Calculations on the gas-phase dissociative ionization e⁻ + InMe(Me-amd) → In(Me-amd)⁺ + CH3 + 2 e⁻ (Me-amd: N,N'-dimethylacetamidinato) with r2SCAN-D4//ωB97X-D3(BJ) (remark: not checked against measurements) yield a thermochemical threshold E_th(0 K) of 7.75 eV.